First-principles data

| compound | case | method | shortest P–Zr separation, defect charge -1 [Å] | P displacement from the ideal lattice site, charge state -1 [Å] |
|---|---|---|---|---|
| ferroelectric orthorhombic zirconia | substitutional P impurity at the O site (PO), Wyckoff 4a site, coordinated by 3 Zr and 1 O, mean neighbour distance 2.23 Å | r²SCAN | 2.37 | 0.62 |